Calculated properties

PW91 gives GaAgAu4La2 in R-3m, rhombohedral an average volume per atom of 22.2 Å³/atom.
PBE predicts that Sn3S2Se in P-3m1, trigonal (at the lattice parameters of Pb3S2Se) has a lowest zone-center optical phonon frequency (negative if imaginary) of -83.98 cm⁻¹.